DFT results

Al2SiS (I-42d), Al and Si on each other's sites, charge: 0 by r2SCAN meta-GGA -> total energy change on exchanging the positions of two nearby atoms 2.50 eV
Ca0.75Sc0.25Cu2Si2 (I4/mmm, no. 139), random solid solution by r2SCAN meta-GGA -> average Ca–Cu bond length 3.18 Å, average Ca–Si bond length 3.06 Å, average Sc–Cu bond length 3.16 Å, average Sc–Si bond length 3.00 Å
Ta0.222Mo0.778Si2 (P6222), random alloy by r2SCAN meta-GGA (remark: Its Ta was calculated without spin, though such an ion may have a moment. In our three tests the state with spin was the lower, so these values may be a wrong state's) -> V/N 14 Å³/atom
orthorhombic CaPtAl (Pnma, no. 62), dilute Au impurity by r2SCAN meta-GGA (remark: it replaces Pt; with a chemical potential of -2.37 eV for the replaced atom) -> impurity solution energy relative to its pure element -1.49 eV
triclinic Cd(CH4N2S)2(SCN)2·2H2O (P-1, no. 2), Va_N defect, Wyck. 2i, x/a = 0.31, y/b = 0.15, z/c = 0.08 by r2SCAN+rVV10 with HSE06 band edges -> ZPL position for hole capture by a center of charge 0 2.41 eV, relaxation energy for hole capture in charge state 0 0.87 eV, average phonon energy for hole capture in charge state 0 98 meV, crossing-point barrier for nonradiative multiphonon hole capture by the center in charge state 0 0.67 eV, luminescence peak if a centre of charge 0 captures a hole radiatively 1.53 eV, FWHM at 300 K of the luminescence from hole capture by a centre of charge 0 0.71 eV
CuAu-type InGaAs2, (Te_As + Be_Ga) complex, chemically ordered alloy by HSE06 hybrid DFT -> total spin moment for q = 0 0 μ_B
rhombohedral AcMgGeBr (R-3m, no. 166) by r2SCAN+rVV10 -> χ (monolayer) 3.47 eV, layer thickness between outermost atomic planes 10.83 Å, strain ε of the layer when freed from the bulk -0.3 %, repeat distance per layer in the bulk 13.60 Å, closest interlayer contact distance 3.86 Å
zinc-blende ZnSe (F-43m, no. 216), Zr_Zn defect by DD-RSH-CAM (remark: further charges may be stable) -> FWHM at 300 K of the luminescence from hole capture by a centre of charge +1 0.34 eV